{"compound": "Sc4GeSe2S", "space_group": "P2/m", "method": "DFT-r2SCAN", "C44 [GPa]": 71.6, "C55 [GPa]": 70.9, "C66 [GPa]": 59.6, "C15 [GPa]": -18.5, "C25 [GPa]": 18.7, "C35 [GPa]": 1.0}
{"compound": "Pb2TmSbO6", "space_group": "C2/m", "method": "DFT-r2SCAN", "C44 [GPa]": 46.8, "C55 [GPa]": 77.3, "C66 [GPa]": 53.4, "C15 [GPa]": 11.5, "C25 [GPa]": -21.2, "C35 [GPa]": 0.5}
{"compound": "Mg8PdGa2", "space_group": "C2/m", "method": "DFT-r2SCAN", "C44 [GPa]": 38.7, "C55 [GPa]": 18.2, "C66 [GPa]": 24.4, "C15 [GPa]": -10.0, "C25 [GPa]": 0.2, "C35 [GPa]": 8.7}
{"compound": "Y3Pd2", "space_group": "R-3", "method": "DFT-r2SCAN", "C11 [GPa]": 89.7, "C12 [GPa]": 65.1, "C13 [GPa]": 57.9, "C33 [GPa]": 96.8, "C44 [GPa]": 10.7, "C14 [GPa]": -8.9}
{"compound": "Ti3Co2In", "space_group": "P4/mmm", "method": "DFT-r2SCAN", "C11 [GPa]": 237, "C12 [GPa]": 55.1, "C13 [GPa]": 98.0, "C33 [GPa]": 196, "C44 [GPa]": 80.5, "C66 [GPa]": 64.9}
{"compound": "C7H14ClNS2Sn", "space_group": "P-1", "method": "r2SCAN+rVV10", "C11 [GPa]": 16.9, "C12 [GPa]": 6.1, "C13 [GPa]": 7.0, "C22 [GPa]": 17.6, "C23 [GPa]": 8.4, "C33 [GPa]": 27.0}
{"compound": "zirconium trichloride", "space_group": "C2/m", "method": "r2SCAN+rVV10", "C46 [GPa]": -2.5}
{"compound": "ordered SrZn2In0.5Ga1.5", "space_group": "P-4m2", "method": "DFT-r2SCAN", "C11 [GPa]": 112, "C12 [GPa]": 13.2, "C13 [GPa]": 41.2, "C33 [GPa]": 102, "C44 [GPa]": 39.6, "C66 [GPa]": 30.8}